| crystal | system | functional | remark | rising-edge energy at 0.25 Mb in the O K-edge absorption spectrum [eV] | center of mass of the O K-edge XAS spectrum between 528 and 548 eV [eV] | O K-edge XAS peak position (1st of 2 peaks) [eV] | O K-edge absorption peak energy (2nd of 2 peaks) [eV] |
|---|---|---|---|---|---|---|---|
| InGaZnO₄ in a low-density amorphous state at 5.24 g/cm³ | O atom (neighbours Ga at 1.82 Å (which has 4 O), Zn at 1.88 Å (4 O), In at 2.16 Å (5 O)), undefected host, quenched structure no. 7, broadening width 1 eV, energies corrected to reproduce the experimental peak in ZnO | r²SCAN with a full core hole | such values missed their lab check; a learned potential made the glass | 531.90 | 538.77 | 534.0 | 539.8 |